In2BiTe3 [Immm] | G0W0 from r²SCAN | inelastic lifetime τ of 2 eV electrons in the G0W0 approximation 7.9 fs | G0W0 electron inelastic scattering length at 2 eV 8.3 nm | G0W0 electron inelastic scattering length at 5 eV 1.93 nm | G0W0 hole lifetime at 2 eV 9.5 fs | G0W0 hole inelastic mean free path at 2 eV 6.5 nm
CoGa4 [R-3m] | DFT-r2SCAN | shear modulus μ 45 GPa | E 112 GPa
InBiSe3 [R3m] | r²SCAN+rVV10 | E_f -0.55 eV atom⁻¹
(101)-oriented GaFeMn surface [Pnma] | DFT-r2SCAN | surface formation energy 1.74 J/m^2
Ga2Ag2TeS3 [C2] | strained cells' levels (r²SCAN, without spin-orbit coupling) | deformation potential constant for holes 2.3 eV
AlY5Te4 [I4/m] | G0W0 from r²SCAN | inelastic lifetime τ of 2 eV electrons in the G0W0 approximation 5.1 fs | G0W0 electron inelastic scattering length at 2 eV 1.6 nm | G0W0 electron inelastic scattering length at 5 eV 0.6 nm
(10-17)-oriented In3Te2 surface [R-3m] | DFT-r2SCAN (remark: perhaps lowered by a distortion) | surface formation energy 0.13 J/m^2
Rh5Zr3 [Cmcm] | DFT-r2SCAN | E_f -0.87 eV atom⁻¹
HgCd2S3 [Cc] | AMSET without the carriers' screening of phonons (r²SCAN's bands fitted to HSE06's, with spin-orbit coupling) | p-type carrier mobility at 300 K computed with AMSET 16 cm² V⁻¹ s⁻¹ | AMSET-calculated p-type power factor maximized over carrier concentration at 300 K 9.2 μW/(cm K²) | S (AMSET, p = 10¹⁹ cm⁻³, T = 300 K) 383 μV K⁻¹ | dimensionless figure of merit at 300 K, optimized over hole concentration, for an assumed phonon thermal conductivity 0.22 | hole drift mobility along the second-best axis at T = 300 K from AMSET 15 cm² V⁻¹ s⁻¹ | 1/τ_POP (holes, pure crystal, 300 K) 126.1 per ps
BaP4Te2 [Pnma] | phonons at Γ and the response to a field (r²SCAN+rVV10) | zero-frequency dielectric constant ε(0) given to AMSET 14.7 | effective polar optical phonon energy 12 meV
HgAgDy [P63/mmc] | DFT-r2SCAN | E_f -0.42 eV atom⁻¹
sodium monosilicide [C2/c] | DFT-HSE06 | theoretical E_g (direct) 1.77 eV
MnBa2Te3 [Pnma], temperature: 500, grain: 50 | Boltzmann equation in r²SCAN | average frequency-normalised phonon linewidth at 500 K (Boltzmann transport, r2SCAN) 3.00 % | fractional contribution of intermode tunnelling to κ_ph at T = 500 K from the phonon Boltzmann equation in r2SCAN 20.92 %
chalcopyrite lithium selenoindate | DFT-HSE06 | theoretical E_g (direct) 2.60 eV; vs experiment: LiInSe2 (Pna21): band gap 2.85 eV
Y4Pd3Ga16 [P4/mmm], (110) surface | DFT-PBEsol | surface formation energy 1.14 J/m^2
Fe4TbB [P6/mmm] | DFT-r2SCAN (remark: 4f levels left out) | theoretical band gap 0.00 eV
AlNi2Y2 [Immm] | DFT-r2SCAN | crystallographic density D_x 5.73 g cm⁻³ | energy above the lowest-energy combination of other phases -11 meV per atom | crystal binding energy relative to isolated atoms 4.75 eV atom⁻¹ | electronic density of states at the Fermi level N(E_F) 0.58 per eV per atom
Cd3Pt2Ho2 [Cmmm] | DFT-r2SCAN (remark: 4f moments left out) | net magnetic moment μ 0.00 Bohr magnetons per atom
ZrO2 [P42/nmc] | r²SCAN+rVV10 | shear modulus μ 79 GPa | E 208 GPa; vs experiment: Young's modulus 200 GPa (TZP ceramic); ZrO2 (monoclinic, P21/c): shear modulus 96.5 GPa
Sc5O6 [C2/m], (11-1) surface | DFT-r2SCAN | vacuum work function 2.96 eV
Pb2BO3Br [P321] | DFT-r2SCAN | theoretical Kane energy at the minimum direct band gap 0.98 eV
In3AlO6 [Ia-3] | DFT-HSE06 | net magnetic moment μ 0.00 Bohr magnetons per atom
Ba6In2O [P21/c] | DFT-r2SCAN | E_f -0.91 eV atom⁻¹
calcite-type ScBO3 [R-3c], temperature: 300, carriers: electrons, doping: 19 | DFT-r2SCAN | AMSET electron mobility along the second-best axis at 300 K 14 cm² V⁻¹ s⁻¹ | relative contribution of polar optical phonons to electron scattering in the pure crystal at 300 K 95 % | intrinsic electron–polar-phonon scattering rate at 300 K 74.8 per ps | electron drift mobility μ computed using AMSET at a carrier density of 10¹⁹ cm⁻³ and 300 K 14 cm² V⁻¹ s⁻¹ | σ (AMSET, n_e = 10¹⁹ cm⁻³, T = 300 K) 23 S/cm | maximum n-type power factor along the best axis at 300 K (AMSET) 17.8 μW/(cm K²)
Pd12Te [R-3], (0001) surface | DFT-PBEsol | vacuum work function 5.22 eV
TiMnSm2O6 [P21/c] | HSE06, on the structure from r²SCAN+U | ε_inf 4.71
Ta2SnO6 [C2/c] | DFT-r2SCAN | phonon thermal conductivity κ_ph in the direction where it is highest, from the Boltzmann equation with r2SCAN at 300 K 4.51 W m⁻¹ K⁻¹
Ca5V3O13 [P63/m] | HSE06, on the structure from r²SCAN, of the electrons alone, at long wavelengths | refractive index anisotropy (Δn) 0.027 | refractive index 1.798
Hf [P6/mmm], (30-31) surface | DFT-r2SCAN | surface formation energy 2.13 J/m^2
ZrSr4O6 [R-3c] | DFT-HSE06 | theoretical E_g (direct) 5.22 eV
Mo3N2 [C2/m], temperature: 300 | Boltzmann equation in r²SCAN (remark: without scattering by electrons; metallic, and in good metals electrons carry most of the heat; the lattice part leaves out scattering by electrons, so may be too high) | Tr(κ_L)/3 (r2SCAN, T = 300 K) 18.5 W m⁻¹ K⁻¹ | smallest eigenvalue of the κ_L tensor at 300 K (r2SCAN-BTE) 17.48 W m⁻¹ K⁻¹ | ratio of maximum to minimum directional lattice thermal conductivity at 300 K from the Boltzmann transport equation with the r2SCAN functional 1.12
(401)-oriented Au2Y5Si2 surface [Cmce] | DFT-r2SCAN | vacuum work function 3.39 eV